GaAs (gallium monoarsenide) (P63/mmc) / DFT (PBEsol) / formation energy per atom: -0.02 eV/atom [measured: GaAs (F-43m): formation enthalpy = -17 kcal/mol (298 K)]
Sc2In2YN5 (R3m) / DFT-LDA (remark: doubtful: it includes the strain energy of another functional's geometry) / formation energy per atom: -1.32 eV/atom
ZrSi2C3 (Imm2) / PET-MAD-S 1.6 (machine-learned potential) / formation energy per atom: -0.15 eV/atom
Ta2V3Mn (R-3m) / PET-OMat-S (machine-learned potential) / formation energy per atom: -0.24 eV/atom
Sc6CoIr3Sn2 (I4mm) / HSE06 hybrid DFT (remark: doubtful) / formation energy per atom: -0.91 eV/atom
InAl4Sb5 (I-4m2) / DFT (PBEsol) / formation energy per atom: -0.10 eV/atom
CuYSe2 (P3m1) / r2SCAN meta-GGA / formation energy per atom: -1.15 eV/atom
TaRuAs (F-43m) / PET-OMat-S (machine-learned potential) / formation energy per atom: -0.36 eV/atom